Simulation summary

Crystal  Symmetry  System  Functional  Lattice parameter a [Å]  Lattice constant b [Å]  Length of lattice vector c [Å]  Average bond length at the dopant site (4 nearest neighbors) [Å]  Relative variation of the volume per atom [%]
Sr2Zn4In3Ge  No. 21  Pb atom occupying an In lattice site (4-fold site), substitution level 1/9  r²SCAN  6.412  6.426  11.34  2.782  1.087